Simulation summary

| formula | symmetry | system | functional | result | observed |
|---|---|---|---|---|---|
| rhombohedral ZrHgS2 | R-3m | - | LAK | conduction-band effective mass 0.43 mₑ | - |
| AsO2 | P21 | - | rVV10 | Γ-point frequency of the computational cell's topmost phonon branch 752.2 1/cm | - |
| tetragonal Co2NiAl3 | P4/mmm | - | HISS | cell volume per atom 11.2 A^3/atom | - |
| rhombohedral InGa3P2Sb2 | R3m | - | SOGGA | bulk elastic modulus 61 GPa | - |
| wurtzite SiGe | P63mc | - | ωB97X | calculated band gap 5.20 eV | Si0.5Ge0.5 (alloy, amorphous): optical gap = 1.45 eV (film, hydrogenated a-Si,Ge:H, about 50 at.% Ge, glow discharge, Tauc plot) |
| GaAlBSb3 | Imm2 | - | MACE-MPA-0 (machine-learned potential) | enthalpy of formation 0.12 eV per atom | - |
| Hf2TiSnC4 | P3m1 | - | B3LYP | calculated min. direct gap 2.456 eV | - |
| trigonal Hf2S2SeTe | P3m1 | - | rev-vdW-DF2 | enthalpy of formation -1.45 eV per atom | - |
| tetragonal Cs2Rb2OIBr | I4mm | - | DD-RSH-CAM | calculated band gap 4.16 eV | - |
| monoclinic Os2S5 | C2/m | - | DFT (LDA) | cell volume per atom 19.0 A^3/atom | - |
| MgTe | R3m | -1% biaxial strain in the (0001) plane | DFT-r2SCAN | wavenumber of the lowest-lying optical phonon at the Brillouin zone centre (negative if imaginary) 36.53 1/cm; κ_l,avg (300 K) 13.06 W/(m K); in-plane (⊥ c) lattice thermal conductivity at 300 K 12.89 W/(m K); lattice thermal conductivity κ_L along c at 300 K 13.39 W/(m K); mean κ_lat of the monoisotopic crystal at T = 300 K 13.71 W/(m K) | - |
| monoclinic FePt2Ni2 | C2/m | - | SevenNet-0 (machine-learned potential) | cell volume per atom 13.1 A^3/atom | - |